{"formula": "rhombohedral CoZrF6", "sg": "R-3", "xc": "r2SCAN+U", "mean phonon frequency ⟨ω⟩ for Co atoms [cm⁻¹]": 222, "mean phonon frequency ⟨ω⟩ for Zr atoms [cm⁻¹]": 243, "mean phonon frequency ⟨ω⟩ for F atoms [cm⁻¹]": 279}